First-principles data

| formula | symmetry | case | method | result |
|---|---|---|---|---|
| MgPSe3 | R-3, #148 | 2D form, number of layers: 3 | r²SCAN+rVV10 | hole effective mass (harmonic mean over directions) 0.560 m₀ |
| B2 PdAl | Pm-3m, #221 | - | r2SCAN | density of states N(E) averaged over approximately EF ± 0.4 eV 0.305 states/eV per atom |
| LuYO4 | Cm, #8 | - | PBEsol | Debye temperature from elastic constants 438.0 K |
| NaFeSO4F | P-1 | N substituting for O (site 4 of 4), 1 in 16 | PBEsol | energy of substitution 2.71 eV |